(100)-oriented SnGeO$_{4}$ surface (#65), 12.9 Å thick film
functional: DFT (PBEsol)
surface energy: 1.2 J/m2

(010)-oriented Pb$_{6}$S$_{5}$Se surface (#12), 6.3 Å thick film
functional: DFT (PBEsol)
surface energy: 0.6 J/m2